Compound & Space group & Case & Theory & Remark & Result \\
\hline
cubic W & Im-3m & free-standing 0.61 nm diameter [111] nanowire, 5-atom repeat unit & DFT (r2SCAN) & - & share of the bulk's bonds lost in the ideal cut (bonds of up to 3.3 Å) 46 %; share of undercoordinated atoms in the ideal cut 100 % \\
gas-phase ion-pair formation e⁻ + SiCl2(thf) → SiCl(thf)⁺ + Cl⁻ + e⁻ & - & thf: tetrahydrofuran & PBE0-D3(BJ)//ωB97X-D3(BJ) & not checked against measurements & thermochemical threshold energy at 0 K 6.56 eV \\
Hf$_{0.5}$Zr$_{0.5}$O$_2$, tetragonal, S.G. P42/nmc, cation sites 6.25% Ge and 6.25% Ti & - & fully relaxed Hf$_{14}$Zr$_{14}$Ge$_2$Ti$_2$O$_{64}$ supercell, one special quasi-random structure & r2SCAN+rVV10 & the cell is held, and may deform if free & mean Born effective charge of Ge 3.96 e; mean Born effective charge of Hf 5.31 e; mean Born effective charge of Zr 5.39 e; mean Born effective charge of Ti 5.26 e; mean Born effective charge of O -2.63 e \\
the gas-phase dissociative electron attachment e⁻ + MoO(Me-amd) → MoO + Me-amd⁻ & - & Me-amd: N,N'-dimethylacetamidinato & CCSD(T)//ωB97X-D3(BJ) & not checked against measurements; some of this molecule's thresholds have a large triples correction & thermochemical threshold energy at 0 K 2.95 eV \\
Co:HfO$_2$ in the non-polar Pbcn phase, with Co on 9.38% of cation sites and compensating V_O on 4.69% of O sites & - & fully relaxed Hf$_{29}$Co$_3$O$_{61}$ supercell, one special quasi-random structure & HSE06 on r2SCAN+rVV10 geometries & not checked against measurements & highest filled level relative to the polar Pca21 phase's (aligned at the anions) -0.17 eV; lowest empty level relative to the polar Pca21 phase's (aligned at the anions) 0.00 eV \\
Pca2₁ ZrO$_2$ with 6.25% Y on cation sites, compensated by vacancies on 1.56% of O sites & - & (111) epitaxial film, biaxial strain of +1%, alloy modelled by one Zr$_{30}$Y$_2$O$_{63}$ SQS, spatially uniform switching by oxygen transit through the metal planes, via Pbcm & DFT (LDA) & not checked against measurements & switching barrier 144.0 meV per formula unit; energy of the reversed state relative to the start, with the dopants left in place -0.4 meV per formula unit; spontaneous polarization (half the charge switched along c) 68.1 μC/cm² \\
Si(100)-2×1 surface saturated with H–Si–Si–OH dimers, all oriented the same way within a row & - & C atom (in C6H10; bonded to 2 C, and to Si of the surface; one of 2 alike) of reacted 3-hexyne (inserted into a surface Si-Si bond), surface coverage 0.85 nm⁻² & PBEsol ΔSCF on r2SCAN+rVV10 geometries & not checked against measurements; other products may be lower & core-level C 1s binding-energy shift (relative to C bonded to 2 C in gaseous hexyne) -1.65 eV \\
the gas-phase dissociative ionization e⁻ + GeCl(OEt) → GeCl + OEt⁺ (rearranged) + 2 e⁻ & - & - & CCSD(T)//ωB97X-D3(BJ) & not checked against measurements & thermochemical threshold energy at 0 K 10.33 eV \\
borosilicate glass B-O scission by HCl (aqueous, cluster model B(OH)$_2$-OSi(OH)$_3$) & - & 3 additional explicit water molecules, 1 M preassociated etchant, associative pathway & PBE0-D3(BJ)/SMD//B3LYP-D4 & this method missed its lab check; the change with temperature is unreliable & log10 of the Eyring rate per bond in s⁻¹ (80 °C, 1 mol/L of preassociated etchant) -2.7 \\
Hf2Si & I4/mcm & Hf on Si's site paired with interstitial Si, lowest such form found & DFT (r2SCAN) & - & relaxation volume (96-site supercell) 30.5 Å³ \\
reaction Mo(acac)3(g) + 18 N2O(g) → Mo(s) + 9 CO2(g) + 6 CO(g) + 21/2 H2(g) + 18 N2(g) & - & acac: acetylacetonate & RPBE//rev-vdW-DF2 & this method missed its lab check, putting depositions too far uphill & electronic reaction energy -33.43 eV; reaction free energy with each gas at 1 bar (200 °C) -53.12 eV; reaction free energy with each gas at 1 bar (300 °C) -56.55 eV; reaction free energy with each gas at 1 bar (400 °C) -60.03 eV \\
gaseous PHEt & - & name: ethylhydridophosphorus & binary-encounter-Bethe (BEB) theory on Hartree-Fock orbitals with an ωB97M-V threshold & not checked against measurements & electron-impact ionization rate coefficient (Maxwellian electrons, kT = 2 eV) 3.7e-16 m³/s; electron-impact ionization rate coefficient (Maxwellian electrons, kT = 3 eV) 2.6e-15 m³/s; electron-impact ionization rate coefficient (Maxwellian electrons, kT = 5 eV) 1.5e-14 m³/s; electron-impact ionization rate coefficient (Maxwellian electrons, kT = 10 eV) 7.2e-14 m³/s \\
beta-Si$_3$N$_4$ & P6$_3$/m & $\mathrm{Mg_{Si}}$, neutral defect with 2 unpaired electrons, concentration 1 × 10²⁰ cm⁻³, directionally averaged & HSE06 (partly with r2SCAN force constants) + T-matrix and Boltzmann transport & the same calculation in r2SCAN missed its lab check; leaves out scattering by the defect's spin or reorientation; this method makes the pure crystal's conductivity far too high; the force constants are rough & lattice thermal conductivity at 200 K 98.2 W/(m K); lattice thermal conductivity at 400 K 58.6 W/(m K); lattice thermal conductivity at 600 K 43.7 W/(m K) \\
hydroxylated wurtzite ZnO(0001) (5.6 bridging OH/nm²) & - & C atom (in C2H5S; bonded to 2 H, C and S) of the adsorbed product of the step OH* + EtSH → SEt* + H2O, surface coverage 0.92 nm⁻² & r2SCAN ΔSCF on r2SCAN+rVV10 geometries & not checked against measurements; the slab has an unscreened polarization field; the product may have lower forms & core-level C 1s binding-energy shift (relative to C bonded to 2 H, C and S in gaseous EtSH) -2.67 eV; initial-state part of the C 1s shift (relative to C bonded to 2 H, C and S in gaseous EtSH) -1.00 eV; final-state (screening) part of the C 1s shift (relative to C bonded to 2 H, C and S in gaseous EtSH) -1.67 eV \\
gaseous TiCl3(O2CH) & - & name: trichloro(formato)titanium & binary-encounter-Bethe (BEB) theory on Hartree-Fock orbitals with an ωB97M-V threshold & not checked against measurements; Hartree-Fock's electronic state may differ from DFT's & total electron-impact ionization cross section at 12 eV 0.0643 Å²; total electron-impact ionization cross section at 15 eV 1.09 Å²; total electron-impact ionization cross section at 20 eV 4.51 Å²; total electron-impact ionization cross section at 30 eV 9.54 Å²; total electron-impact ionization cross section at 50 eV 14.1 Å²; total electron-impact ionization cross section at 70 eV 15.3 Å² \\
rock-salt Al$_{0.67}$Sc$_{0.33}$N doped with 2.08 at.% La (cation basis) & - & fully relaxed Al$_{31}$Sc$_{16}$LaN$_{48}$ supercell, one special quasi-random structure & HSE06 on r2SCAN+rVV10 geometries & this method missed its lab check & calculated band gap (counting any defect levels) 2.31 eV \\
aqueous complexation reaction [Hf(OH)$_6$]²⁻ + C$_6$H$_6$O$_2$ = [Hf(C$_6$H$_4$O$_2$)(OH)$_4$]²⁻ + 2 H$_2$O & - & ligand, in any protonation state: catecholate & PBE0-D3(BJ)/SMD//B3LYP-D4 with 12 explicit outer waters & not checked against measurements, and ωB97M-V/SMD's mean absolute error on binding constants is 1.8 log units; a structure keeps a stray imaginary mode & log10 of the equilibrium constant at 25 °C 10.4 \\
bare TiN(100) surface & - & etch step *Ti + *NH2 + HBr(g) → *Ti-Br + NH3(g) (HBr turning NH2 into NH3; once the site has reacted with 2 HBr), cell area 1.16 nm² & transition-state theory on r2SCAN+rVV10 & not checked against measurements; a barrierless path may exist & log10 of the rate constant of crossing the barrier in s⁻¹ (from the start of the path, 25 °C) 4.3; log10 of the rate constant of crossing the barrier in s⁻¹ (from the start of the path, 250 °C) 8.0; log10 of the rate constant of crossing the barrier in s⁻¹ (from the start of the path, 600 °C) 10.0 \\
aqueous [Cu(C7H6N2)(OH)(H2O)3]⁺ & - & square pyramidal, doublet, ligand bound by 1 ring N, protonated at ring N; ligand, in any protonation state: benzimidazole & ωB97M-V/SMD//B3LYP-D4 with 12 explicit outer waters & - & total intrinsic atomic orbital charge on the outer waters 0.18 e \\
Yb-substituted m-phase HfO$_2$ (P21/c) with an Yb cation fraction of 6.25% and a compensating O-vacancy fraction of 1.56% & - & fully relaxed Hf$_{30}$Yb$_2$O$_{63}$ supercell, one special quasi-random structure & DFT (PBEsol) & - & mean static permittivity (at fixed strain) 17.9; lowest principal static permittivity (at fixed strain) 14.9; middle principal static permittivity (at fixed strain) 18.6; highest principal static permittivity (at fixed strain) 20.3 \\
the aqueous cleavage of the Zr-N bond of Zr(OH)3-NHZr(OH)3 (a cluster model of the oxidised surface of a nitride of Zr) by HF & - & 3 further explicit waters, etchant at 1 mol/L, a path on which the metal first binds the new group & ωB97M-V/SMD//B3LYP-D4 & this method missed its lab check; includes the metal's uptake of water; the metal may hold too few waters; forms with a further bridge, which can be much lower, were left out & electronic energy of the reactant complex relative to the separated reactants -218.8 kJ/mol; electronic energy of the first transition state relative to the separated reactants (Zr-F forms) -190.3 kJ/mol; electronic energy of the intermediate relative to the separated reactants (with the bond whole and a new group other than water on the metal) -248.2 kJ/mol; electronic energy of the product complex relative to the separated reactants -291.6 kJ/mol \\
amorphous InGaZnO4 & - & O atom (bonded to 1 In and 2 Ga; to 1 In, 2 Ga and 1 Zn without the defect; 2.96 Å from the defect) at an O vacancy (charge 0; the missing O was bonded to 1 In, 1 Ga and 1 Zn; nearest metals Zn at 1.7 Å, Ga at 1.7 Å, In at 2.5 Å, Ga at 2.6 Å and In at 2.9 Å) & DFT (r2SCAN) & not checked against measurements; a learned potential made the glass; includes a lasting rearrangement of the glass; with the core hole its sign may differ & initial-state O 1s binding-energy shift (relative to its element's mean in the defect-free film) -0.07 eV; initial-state O 1s binding-energy shift (relative to the same atom without the defect) -0.29 eV \\
Pca2₁ Hf$_{0.5}$Zr$_{0.5}$O$_2$ with 12.5% La on cation sites, compensated by vacancies on 3.12% of O sites & - & (111) epitaxial film, +2% biaxial strain, alloy modeled by one Hf$_{14}$Zr$_{14}$La$_4$O$_{62}$ SQS & DFT (LDA) & not checked against measurements; the polar phase is strongly distorted; linear only in small fields & mean static permittivity (at fixed strain) 28.2; static permittivity normal to the film (at fixed strain) 26.2; static permittivity along the long axis a (at fixed strain) 24.7; static permittivity along b (at fixed strain) 29.2; static permittivity along the polar axis c (at fixed strain) 30.8 \\
aqueous-phase [CuF(H$_2$O)$_2$] & - & T-shaped, singlet & B3LYP-D4/C-PCM with no outer waters & - & O-H bond length of the most positive H 0.972 Å; zero-point energy 127.5 kJ/mol; coordination number of Cu 3 \\
Rh2 Si1 & Pnma & Cl dopant on a Rh site, Rh 4c site with nearest-neighbor Si at 2.47 Å & DFT (PBEsol) & not checked against measurements & formation energy relative to that of Cl's most stable site (extreme Rh-rich limit, where a native defect costs no energy) 2.19 eV; formation energy relative to that of Cl's most stable site (extreme Si-rich limit, where a native defect costs no energy) 0.00 eV; formation energy relative to that of Cl's most stable site (chemical potentials midway between their two extremes) 0.12 eV \\
In-Ga-Zn oxide (amorphous, 1:1:4 metal atomic ratio) & - & O atom (neighbours Ga at 1.92 Å (which has 4 O), Zn at 2.02 Å (4 O), Zn at 2.03 Å (3 O), Zn at 2.10 Å (5 O); 2.88 Å from the defect) at an O vacancy (charge +1; the missing O was bonded to 1 In and 3 Zn; nearest metals Zn at 1.7 Å, Zn at 1.9 Å, In at 2.1 Å, Zn at 2.5 Å and Ga at 3.6 Å) & DFT (r2SCAN) & not checked against measurements; a learned potential made the glass; it may ionize in a larger cell; this form is never the stable one in HSE06 & isotropic ¹⁷O hyperfine coupling -57.9 MHz; principal ¹⁷O hyperfine value (smallest in size) -50.1 MHz; principal ¹⁷O hyperfine value (middle in size) -50.5 MHz; principal ¹⁷O hyperfine value (largest in size) -73.3 MHz \\
In-Ga-Zn oxide (amorphous, 1:3:6 metal atomic ratio) & - & O atom (bonded to 1 In and 3 Zn; 3.09 Å from the defect) at an O vacancy holding one H (charge +1; as H on metal; the missing O was bonded to 1 Ga and 3 Zn; nearest metals Zn at 1.7 Å, Zn at 1.9 Å, Zn at 2.2 Å, Ga at 2.9 Å and Zn at 2.9 Å) & HSE06 on r2SCAN geometries & such values missed their lab check; a learned potential made the glass; the sign means little, as η is near 1 & quadrupole coupling C_Q of ¹⁷O -2.05 MHz \\
gas-phase oxidative addition of Si$_2$H$_6$ to W(CO)$_5$ to form W(SiH$_3$)$_2$(CO)$_5$ & - & - & PBE0-D3(BJ)//ωB97X-D3(BJ) (ωB97X-V for some structures) & the same calculation in ωB97M-V missed its lab check on activation energies & activation enthalpy at 298 K (from separated reactants, singlet path) -26.3 kJ/mol \\
cyclo[C(C(C)(CH$_3$))CHCHC(CH$_2$)CHCH]_ad → cyclo[C(C(C)(CH$_3$))CHCHC(CH)CHCH]_ad + H_ad on the (10-11) surface of Ru & - & - & r2SCAN+rVV10//rev-vdW-DF2 & the same calculation in rev-vdW-DF2 missed its lab check & activation barrier from the adsorbed reactant 0.45 eV \\
F interstitial in amorphous In-Zn-O (In:Zn = 1:2) & - & charge state -1, fluoride ion, F–Zn bond lengths 1.97, 2.05 and 2.40 Å & DFT (r2SCAN) & a learned potential made the glass & highest harmonic wavenumber of the defect's atoms, with the host held 370 cm-1; Bader charge of that F -0.79 e \\
LiNbO3 & R3c & LiNbO3-type structure, in compression along [10-10], other stresses relaxed & DFT (r2SCAN) & past the first instability in r2SCAN & lowest phonon frequency (over a small supercell's wavevectors without the translations, negative if imaginary, at 18% compressive strain) -0.84 THz; lowest phonon frequency (over a small supercell's wavevectors without the translations, negative if imaginary, at 20% compressive strain) -2.24 THz \\
Hf$_2$Si$_2$O$_5$N$_2$ in non-crystalline form & - & reaction Si-O + HF → Si-F + H-O of one molecule with one Si-O bond, at one 1.64 Å bond picked for a low transition state and for a low product, with the attacked Si bonded to 3 O and 1 N, and the leaving O to 1 Si and 2 Hf at angles of 90° and 138° to the bond & r2SCAN on r2SCAN+rVV10 geometries & the same calculation in r2SCAN+rVV10 missed its lab check on reaction energies; a learned potential made the glass; other bonds change too; the search is unsure in glasses with a metal; the attacked bond doesn't fully break & reaction energy (from the free gas and the empty glass, negative if favourable) -0.83 eV \\